monoclinic HfO2, oxygen-site fluorine paired with hafnium-site indium, O sublattice position coordinated by 3 Hf atoms, mean separation 2.08 Å, total spin magnetization 1 μB (charge state -1), 0 μB (charge state -2) | HSE (remark: one charge is never the lowest (negative U); it has rearranged away from the named sites; such values missed their lab check) | Franck–Condon energy EFC in final charge state -1, from the ground-state geometry of initial charge state -2: 2.29 eV
4H-CSi, carbon-site sulfur paired with a native carbon interstitial, C(h) site, total magnetization 0 μ_B (q = 0) and 1 μ_B (q = -1) | DD-r²SCAN (remark: it has rearranged away from the named sites; such values missed their lab check) | Franck–Condon energy EFC in final charge state 0, from the ground-state geometry of initial charge state -1: 0.55 eV | Huang–Rhys factor on the q = 0 potential energy surface, starting from the q = -1 structure: 9.0 | effective phonon frequency ħΩ for charge state 0 in the 0/-1 configuration coordinate diagram: 55 meV | effective phonon frequency ħΩ for charge state -1 in the 0/-1 configuration coordinate diagram: 55 meV | 0 K emission peak width (FWHM) for capture of a VBM hole by the -1 charge state: 0.44 eV
alpha-quartz O2Si, silicon-site hafnium paired with interstitial fluorine, overall spin moment 1 μB when the defect charge is 0, 0 μB when it is -1, metastable arrangement when it is -1 | r²SCAN (remark: from an extrapolated curve; such values missed their lab check) | Franck–Condon energy EFC in final charge state 0, from the ground-state geometry of initial charge state -1: 1.05 eV | Huang–Rhys factor on the q = 0 potential energy surface, starting from the q = -1 structure: 29
tungstenite (S2W) in P6_3/mmc, interstitial hydrogen, overall spin moment 0 μB when the defect charge is +1, 1 μB when it is 0, metastable arrangement when it is +1 | DD-r²SCAN (remark: such values missed their lab check) | Franck–Condon energy EFC in final charge state +1, from the ground-state geometry of initial charge state 0: 0.64 eV
diamond-cubic Ge in Fd-3m, In on Ge's site next to In on Ge's site, net spin 1 μB at charge -1 and 0 μB at charge -2 | HSE (remark: the pair isn't bound at some charges; such values missed their lab check) | Franck–Condon energy EFC in final charge state -1, from the ground-state geometry of initial charge state -2: 0.14 eV | Huang–Rhys factor on the q = -1 potential energy surface, starting from the q = -2 structure: 9.9 | effective phonon frequency ħΩ for charge state -1 in the -1/-2 configuration coordinate diagram: 14 meV | Franck–Condon energy EFC in final charge state -2, from the ground-state geometry of initial charge state -1: 0.16 eV | Huang–Rhys factor on the q = -2 potential energy surface, starting from the q = -1 structure: 9.7 | effective phonon frequency ħΩ for charge state -2 in the -1/-2 configuration coordinate diagram: 16 meV
2H-MoS2 in P6_3/mmc, molybdenum-site titanium, total magnetization (μB): 1 for q = -1, 0 for q = -2 | HSE (remark: an unsure charge correction; such values missed their lab check) | Franck–Condon energy EFC in final charge state -1, from the ground-state geometry of initial charge state -2: 0.02 eV | Huang–Rhys factor on the q = -1 potential energy surface, starting from the q = -2 structure: 0.73 | effective phonon frequency ħΩ for charge state -1 in the -1/-2 configuration coordinate diagram: 27 meV | Franck–Condon energy EFC in final charge state -2, from the ground-state geometry of initial charge state -1: 0.02 eV | Huang–Rhys factor on the q = -2 potential energy surface, starting from the q = -1 structure: 0.75 | effective phonon frequency ħΩ for charge state -2 in the -1/-2 configuration coordinate diagram: 28 meV
zinc-blende Si0.5Ge0.5, germanium-site boron paired with a germanium monovacancy, ordered alloy, total magnetic moment 0 μB for q = -1 and 1 μB for q = -2, metastable configuration for q = -1 | r²SCAN (remark: the same atoms are lower as another defect; the spin is unsure; the pair isn't bound at some charges; such values missed their lab check) | Franck–Condon energy EFC in final charge state -1, from the ground-state geometry of initial charge state -2: 0.12 eV | Huang–Rhys factor on the q = -1 potential energy surface, starting from the q = -2 structure: 5.3 | effective phonon frequency ħΩ for charge state -1 in the -1/-2 configuration coordinate diagram: 22 meV | Franck–Condon energy EFC in final charge state -2, from the ground-state geometry of initial charge state -1: 0.13 eV | Huang–Rhys factor on the q = -2 potential energy surface, starting from the q = -1 structure: 5.4 | effective phonon frequency ħΩ for charge state -2 in the -1/-2 configuration coordinate diagram: 24 meV
HfO4Si in I4_1/amd, hafnium-site iron, overall spin moment 7 μB when the defect charge is +1, 6 μB when it is 0, metastable arrangement when it is +1 | HISS (remark: the spin is unsure; from an extrapolated curve; such values missed their lab check) | Franck–Condon energy EFC in final charge state +1, from the ground-state geometry of initial charge state 0: 1.38 eV | Huang–Rhys factor on the q = +1 potential energy surface, starting from the q = 0 structure: 39
zircon-type O4SiZr, zirconium monovacancy, total magnetization (μB): 0 for q = -2, 1 for q = -3 | HISS (remark: a lower electronic state was found; one charge is never the lowest (negative U); such values missed their lab check) | Franck–Condon energy EFC in final charge state -2, from the ground-state geometry of initial charge state -3: 3.61 eV | Franck–Condon energy EFC in final charge state -3, from the ground-state geometry of initial charge state -2: 5.10 eV
HfZrO4 in Pc, N on O's site, on the O site with 2 Hf + 1 Zr neighbours at a mean 2.11 Å, net spin 0 μB at charge +1 and 1 μB at charge 0 | HSE (remark: a lower electronic state was found; one charge is never the lowest (negative U); such values missed their lab check) | Franck–Condon energy EFC in final charge state +1, from the ground-state geometry of initial charge state 0: 2.20 eV
MgO in Fm-3m, oxygen-site boron | r²SCAN with HSE06 band edges (remark: an unsure finite-size correction) | dFC (electron capture, initial charge state +4): 1.73 eV | PL FWHM (300 K, electron capture, initial charge +4): 0.79 eV
rutile O2Sn, tin-site scandium, total magnetization (μB): 1 for q = 0, 0 for q = -1 | r²SCAN (remark: depends on the cell's size; such values missed their lab check) | Franck–Condon energy EFC in final charge state 0, from the ground-state geometry of initial charge state -1: 0.29 eV | Huang–Rhys factor on the q = 0 potential energy surface, starting from the q = -1 structure: 4.0 | effective phonon frequency ħΩ for charge state 0 in the 0/-1 configuration coordinate diagram: 27 meV | Franck–Condon energy EFC in final charge state -1, from the ground-state geometry of initial charge state 0: 0.30 eV | Huang–Rhys factor on the q = -1 potential energy surface, starting from the q = 0 structure: 4.1 | effective phonon frequency ħΩ for charge state -1 in the 0/-1 configuration coordinate diagram: 35 meV
CuAu-type In0.5Ga0.5As, gallium-site iron, total magnetization (μB): 5 for q = 0, 4 for q = -1 | HISS (remark: a lower electronic state was found; such values missed their lab check) | Franck–Condon energy EFC in final charge state 0, from the ground-state geometry of initial charge state -1: 0.11 eV | Huang–Rhys factor on the q = 0 potential energy surface, starting from the q = -1 structure: 5.2 | effective phonon frequency ħΩ for charge state 0 in the 0/-1 configuration coordinate diagram: 19 meV | Franck–Condon energy EFC in final charge state -1, from the ground-state geometry of initial charge state 0: 0.11 eV | Huang–Rhys factor on the q = -1 potential energy surface, starting from the q = 0 structure: 5.2 | effective phonon frequency ħΩ for charge state -1 in the 0/-1 configuration coordinate diagram: 20 meV
c-Si, nitrogen substitutional paired with a zinc substitutional, total magnetization (μB): 1 for q = 0, 0 for q = -1 | HISS (remark: such values missed their lab check) | Franck–Condon energy EFC in final charge state 0, from the ground-state geometry of initial charge state -1: 0.16 eV | Huang–Rhys factor on the q = 0 potential energy surface, starting from the q = -1 structure: 7.0 | effective phonon frequency ħΩ for charge state 0 in the 0/-1 configuration coordinate diagram: 23 meV | Franck–Condon energy EFC in final charge state -1, from the ground-state geometry of initial charge state 0: 0.21 eV | Huang–Rhys factor on the q = -1 potential energy surface, starting from the q = 0 structure: 7.4 | effective phonon frequency ħΩ for charge state -1 in the 0/-1 configuration coordinate diagram: 28 meV
α-GaN, gallium-site lithium paired with gallium-site magnesium, total magnetization (μB): 2 for q = +1, 1 for q = 0 | HISS (remark: the same atoms are lower as another defect; such values missed their lab check) | Franck–Condon energy EFC in final charge state +1, from the ground-state geometry of initial charge state 0: 1.06 eV | Huang–Rhys factor on the q = +1 potential energy surface, starting from the q = 0 structure: 26 | effective phonon frequency ħΩ for charge state +1 in the +1/0 configuration coordinate diagram: 38 meV | Franck–Condon energy EFC in final charge state 0, from the ground-state geometry of initial charge state +1: 1.18 eV | Huang–Rhys factor on the q = 0 potential energy surface, starting from the q = +1 structure: 26 | effective phonon frequency ħΩ for charge state 0 in the +1/0 configuration coordinate diagram: 43 meV
zinc-blende SZn in F-43m, sulfur-on-zinc antisite, total magnetization (μB): 0 for q = 0, 1 for q = -1 | DD-r²SCAN (remark: a lower electronic state was found; such values missed their lab check) | Franck–Condon energy EFC in final charge state 0, from the ground-state geometry of initial charge state -1: 0.95 eV | Franck–Condon energy EFC in final charge state -1, from the ground-state geometry of initial charge state 0: 1.30 eV
BN in F-43m, interstitial hydrogen, overall spin moment 1 μB when the defect charge is 0, 0 μB when it is -1, metastable arrangement when it is 0 | DD-r²SCAN (remark: such values missed their lab check) | Franck–Condon energy EFC in final charge state 0, from the ground-state geometry of initial charge state -1: 1.94 eV | Huang–Rhys factor on the q = 0 potential energy surface, starting from the q = -1 structure: 17 | effective phonon frequency ħΩ for charge state 0 in the 0/-1 configuration coordinate diagram: 109 meV | Franck–Condon energy EFC in final charge state -1, from the ground-state geometry of initial charge state 0: 1.25 eV | Huang–Rhys factor on the q = -1 potential energy surface, starting from the q = 0 structure: 12 | effective phonon frequency ħΩ for charge state -1 in the 0/-1 configuration coordinate diagram: 103 meV
anatase O2Ti in I4_1/amd, oxygen-site nitrogen, total magnetization (μB): 0 for q = +5, 1 for q = +4 | HSE (remark: it has rearranged away from the named sites; one charge is never the lowest (negative U); such values missed their lab check) | Franck–Condon energy EFC in final charge state +5, from the ground-state geometry of initial charge state +4: 1.54 eV | Huang–Rhys factor on the q = +5 potential energy surface, starting from the q = +4 structure: 37 | effective phonon frequency ħΩ for charge state +5 in the +5/+4 configuration coordinate diagram: 38 meV | effective phonon frequency ħΩ for charge state +4 in the +5/+4 configuration coordinate diagram: 41 meV
cubic O3Y2, yttrium-site germanium, 6-fold O-coordinated Y site, mean distance 2.28 Å, total magnetic moment 0 μB for q = -1 and 1 μB for q = -2, metastable configuration for q = -1 | HISS (remark: such values missed their lab check) | Franck–Condon energy EFC in final charge state -1, from the ground-state geometry of initial charge state -2: 1.58 eV
wurtzite AlN, aluminum-site iridium, total magnetization (μB): 2 for q = 0, 3 for q = -1 | DD-r²SCAN (remark: such values missed their lab check) | Franck–Condon energy EFC in final charge state 0, from the ground-state geometry of initial charge state -1: 0.93 eV | Huang–Rhys factor on the q = 0 potential energy surface, starting from the q = -1 structure: 41 | effective phonon frequency ħΩ for charge state 0 in the 0/-1 configuration coordinate diagram: 19 meV | Franck–Condon energy EFC in final charge state -1, from the ground-state geometry of initial charge state 0: 1.03 eV | Huang–Rhys factor on the q = -1 potential energy surface, starting from the q = 0 structure: 42 | effective phonon frequency ħΩ for charge state -1 in the 0/-1 configuration coordinate diagram: 20 meV
A-type La2O3, lanthanum-site antimony, overall spin moment 1 μB when the defect charge is -1, 0 μB when it is -2, metastable arrangement when it is -2 | DD-r²SCAN (remark: one charge is never the lowest (negative U); such values missed their lab check) | Franck–Condon energy EFC in final charge state -1, from the ground-state geometry of initial charge state -2: 1.21 eV | Huang–Rhys factor on the q = -1 potential energy surface, starting from the q = -2 structure: 44 | effective phonon frequency ħΩ for charge state -1 in the -1/-2 configuration coordinate diagram: 23 meV | Franck–Condon energy EFC in final charge state -2, from the ground-state geometry of initial charge state -1: 1.35 eV | Huang–Rhys factor on the q = -2 potential energy surface, starting from the q = -1 structure: 46 | effective phonon frequency ħΩ for charge state -2 in the -1/-2 configuration coordinate diagram: 25 meV
zinc-blende AsGa in F-43m, arsenic-site sulfur paired with interstitial hydrogen, overall spin moment 0 μB when the defect charge is +2, 1 μB when it is +1, metastable arrangement when it is +2 | r²SCAN (remark: one charge is never the lowest (negative U); the pair isn't bound at some charges; such values missed their lab check) | Franck–Condon energy EFC in final charge state +2, from the ground-state geometry of initial charge state +1: 0.65 eV | Huang–Rhys factor on the q = +2 potential energy surface, starting from the q = +1 structure: 23 | effective phonon frequency ħΩ for charge state +2 in the +2/+1 configuration coordinate diagram: 29 meV | Franck–Condon energy EFC in final charge state +1, from the ground-state geometry of initial charge state +2: 0.56 eV | Huang–Rhys factor on the q = +1 potential energy surface, starting from the q = +2 structure: 23 | effective phonon frequency ħΩ for charge state +1 in the +2/+1 configuration coordinate diagram: 25 meV
θ-Al2O3 in C2/m, vacancy of Al, on the Al site with 4 O neighbours at a mean 1.77 Å, net spin 2 μB at charge +1 and 3 μB at charge 0 | DD-r²SCAN (remark: the spin is unsure; from an extrapolated curve; such values missed their lab check) | Franck–Condon energy EFC in final charge state 0, from the ground-state geometry of initial charge state +1: 7.10 eV
alpha-GeSe in Pnma, interstitial Cu | r²SCAN+rVV10 with HSE06 band edges (remark: a lower state may be missing; unreliable, as a larger cell changes the relaxation energy greatly) | E_rel (h⁺ capture at q = -1): 0.34 eV
C in Fd-3m, vanadium (V, which isn't a vacancy) on C's site, net spin 1 μB at charge 0 and 2 μB at charge -1 | HISS (remark: such values missed their lab check) | Franck–Condon energy EFC in final charge state 0, from the ground-state geometry of initial charge state -1: 0.06 eV | Huang–Rhys factor on the q = 0 potential energy surface, starting from the q = -1 structure: 0.64 | effective phonon frequency ħΩ for charge state 0 in the 0/-1 configuration coordinate diagram: 93 meV | Franck–Condon energy EFC in final charge state -1, from the ground-state geometry of initial charge state 0: 0.06 eV | Huang–Rhys factor on the q = -1 potential energy surface, starting from the q = 0 structure: 0.65 | effective phonon frequency ħΩ for charge state -1 in the 0/-1 configuration coordinate diagram: 95 meV
β-N4Si3, nitrogen-site oxygen paired with a nitrogen monovacancy, at N sites with 3 Si neighbors (average 1.73 Å) and 3 Si neighbors (average 1.74 Å), spin moment 0 μB in the 0 charge state and 1 μB in the -1 charge state, with the -1 charge state in a metastable structure | r²SCAN (remark: such values missed their lab check) | Franck–Condon energy EFC in final charge state 0, from the ground-state geometry of initial charge state -1: 0.99 eV | Huang–Rhys factor on the q = 0 potential energy surface, starting from the q = -1 structure: 20 | effective phonon frequency ħΩ for charge state 0 in the 0/-1 configuration coordinate diagram: 43 meV | Franck–Condon energy EFC in final charge state -1, from the ground-state geometry of initial charge state 0: 0.86 eV | Huang–Rhys factor on the q = -1 potential energy surface, starting from the q = 0 structure: 18 | effective phonon frequency ħΩ for charge state -1 in the 0/-1 configuration coordinate diagram: 40 meV
wurtzite OZn, zinc-site arsenic, total magnetization (μB): 1 for q = +2, 0 for q = +1 | HISS (remark: one charge is never the lowest (negative U); such values missed their lab check) | Franck–Condon energy EFC in final charge state +2, from the ground-state geometry of initial charge state +1: 1.53 eV | Franck–Condon energy EFC in final charge state +1, from the ground-state geometry of initial charge state +2: 1.69 eV
GaInO4Zn in P2/m, oxygen-site nitrogen paired with a zinc monovacancy, cation-ordered structure, O site coordinated by 2 Ga + 2 Zn, average distance 1.99 Å, total magnetic moment 1 μB for q = +2 and 2 μB for q = +1, metastable configuration for q = +2 | DD-r²SCAN (remark: the same atoms are lower as another defect; such values missed their lab check) | Franck–Condon energy EFC in final charge state +2, from the ground-state geometry of initial charge state +1: 1.65 eV | Huang–Rhys factor on the q = +2 potential energy surface, starting from the q = +1 structure: 68 | effective phonon frequency ħΩ for charge state +2 in the +2/+1 configuration coordinate diagram: 22 meV | Franck–Condon energy EFC in final charge state +1, from the ground-state geometry of initial charge state +2: 1.93 eV | Huang–Rhys factor on the q = +1 potential energy surface, starting from the q = +2 structure: 68 | effective phonon frequency ħΩ for charge state +1 in the +2/+1 configuration coordinate diagram: 26 meV
argutite (GeO2), germanium-site molybdenum, total magnetization (μB): 2 for q = 0, 3 for q = -1 | HSE (remark: such values missed their lab check) | Franck–Condon energy EFC in final charge state 0, from the ground-state geometry of initial charge state -1: 0.87 eV | Huang–Rhys factor on the q = 0 potential energy surface, starting from the q = -1 structure: 10 | effective phonon frequency ħΩ for charge state 0 in the 0/-1 configuration coordinate diagram: 80 meV | Franck–Condon energy EFC in final charge state -1, from the ground-state geometry of initial charge state 0: 0.87 eV | Huang–Rhys factor on the q = -1 potential energy surface, starting from the q = 0 structure: 10 | effective phonon frequency ħΩ for charge state -1 in the 0/-1 configuration coordinate diagram: 79 meV
cubic In2O3, indium-site magnesium paired with an indium monovacancy, at In sites with 6 O neighbors (average 2.18 Å) and 6 O neighbors (average 2.19 Å), spin moment 0 μB in the -2 charge state and 1 μB in the -3 charge state, with the -2 charge state in a metastable structure | r²SCAN (remark: one charge is never the lowest (negative U); a lower electronic state was found; the pair isn't bound at some charges; such values missed their lab check) | Franck–Condon energy EFC in final charge state -2, from the ground-state geometry of initial charge state -3: 1.09 eV
cubic Sc2O3 in Ia-3, vacancy of Sc, on the Sc site with 6 O neighbours at a mean 2.12 Å, net spin 0 μB at charge +1 and 1 μB at charge 0 | HISS (remark: the spin is unsure; may be a broken-symmetry spin state; such values missed their lab check) | Franck–Condon energy EFC in final charge state +1, from the ground-state geometry of initial charge state 0: 1.35 eV | Huang–Rhys factor on the q = +1 potential energy surface, starting from the q = 0 structure: 27 | effective phonon frequency ħΩ for charge state +1 in the +1/0 configuration coordinate diagram: 45 meV | Franck–Condon energy EFC in final charge state 0, from the ground-state geometry of initial charge state +1: 1.44 eV | Huang–Rhys factor on the q = 0 potential energy surface, starting from the q = +1 structure: 27 | effective phonon frequency ħΩ for charge state 0 in the +1/0 configuration coordinate diagram: 49 meV
zinc-blende SeZn, zinc-site titanium, total magnetization (μB): 1 for q = +1, 2 for q = 0 | HSE (remark: such values missed their lab check) | Franck–Condon energy EFC in final charge state +1, from the ground-state geometry of initial charge state 0: 0.31 eV | Huang–Rhys factor on the q = +1 potential energy surface, starting from the q = 0 structure: 14 | effective phonon frequency ħΩ for charge state +1 in the +1/0 configuration coordinate diagram: 21 meV | Franck–Condon energy EFC in final charge state 0, from the ground-state geometry of initial charge state +1: 0.31 eV | Huang–Rhys factor on the q = 0 potential energy surface, starting from the q = +1 structure: 14 | effective phonon frequency ħΩ for charge state 0 in the +1/0 configuration coordinate diagram: 21 meV